optB88-vdW//rev-vdW-DF2 predicts that Si₂H₆* → SiH₃SiH₂* + H* on Mo(110) already carrying 2.7 × 10¹⁴ N(CH₃)₂/cm² (1.12 nm² cell) (remark: the same calculation in rev-vdW-DF2 missed its lab check on clean surfaces' barriers; the layer rearranges into a higher form than its reference, and a lower one may exist; an adsorbate has partly split; an adsorbed state may be short-lived; no saddle was found on the path; a reactant or product has no intact minimum; further bonds break past the saddle) has a ΔE from the separately adsorbed products to the top of the proposed path of 3.15 eV. RPBE//rev-vdW-DF2 gives the reaction Si2H6* → SiH3SiH2* + H* on Ni/Si-terminated NiSi(111) precovered with 1.9 acac per nm² (1.54 nm² cell, acac: acetylacetonate) (remark: getting through the layer probably has a higher barrier; no saddle, as the path falls straight to the products) a ΔE from the separately adsorbed products to the top of the proposed path of 1.29 eV and a peak energy of the proposed reaction pathway with respect to the gaseous reactant of 0.70 eV. optB88-vdW//rev-vdW-DF2 gives the surface step NH₃* + O* → NH₂* + OH* on an Ru(0001) slab carrying 7.9 preadsorbed O atoms per nm² (1.02 nm² cell) (remark: the same calculation in rev-vdW-DF2 missed its lab check on clean surfaces' barriers; no saddle was found on the path) a ΔE from the separately adsorbed products to the top of the proposed path of 0.44 eV and an adsorbate-induced change in the proposed pathway's maximum energy with respect to the clean surface (gas reference) of 0.69 eV. optB88-vdW//rev-vdW-DF2 predicts that the reaction NiCl* → Ni* + Cl* on Al/Ni-terminated NiAl(110) precovered with 7.5 AlCl per nm² (0.94 nm² cell) (remark: the same calculation in rev-vdW-DF2 missed its lab check on clean surfaces' barriers; the layer rearranges into a higher form than its reference, and a lower one may exist; an adsorbed state may be short-lived; the barrier may be far too high, as the top wasn't joined to the reactant; no saddle, as the path falls straight to the products) has a ΔE from the separately adsorbed products to the top of the proposed path of 1.28 eV.